Simulation summary

At the r²SCAN level, Cu2MgSiS4 [Pmn21] (evaluated at temperature T = 300 K) shows a 50% thermal conductivity accumulation frequency of 37 cm⁻¹ and a 90% thermal conductivity accumulation frequency of 68 cm⁻¹. At the r²SCAN level, Ba2NF [R-3m] shows a barium phonon band centre of 90 cm⁻¹, a nitrogen phonon band centre of 247 cm⁻¹ and a fluorine phonon band centre of 138 cm⁻¹. At the r²SCAN level, B1 MgSe shows a one-dimensional r.m.s. amplitude of vibration of magnesium atoms at 298 K of 0.106 Å and a one-dimensional r.m.s. amplitude of vibration of selenium atoms at 298 K of 0.087 Å. At the GGA-PBEsol level, beta-MnB shows an ωp for majority-spin electrons of 2.0 eV, a majority-spin DOS at EF of 0.41 per eV per atom, a λ (majority spin) of 0.42, a majority-spin transport electron-phonon coupling constant of 0.43, a ħω_p (minority spin) of 3.0 eV and a Fermi-level DOS of minority-spin electrons of 0.19 per eV per atom.